formula; system; theory; remark; relative energy (wurtzite phase = 0) [meV per formula unit]
(Li, Hf) co-doped layered hexagonal AlN with 4.17% Li and 8.33% Hf on the cation sites, layers held flat; σ = 0, single SQS configuration, Al42Hf4Li2N48; LDA; not checked against measurements; 116.2
cubic rocksalt (B1) AlN with gallium and lutetium substituting 12.5% and 12.5% of the cations, respectively; σ = 0, single SQS configuration, Al36Ga6Lu6N48; r²SCAN+rVV10; this method missed its lab check; 363.1